DFT-LDA gives monoclinic Ga8P3As2Sb3 in Pm (under biaxial strain of +1.2% in the (100) plane) an energy relative to the unstrained cell of 3.153 meV/atom and a mean in-plane stress, positive in tension of 1.739 GPa.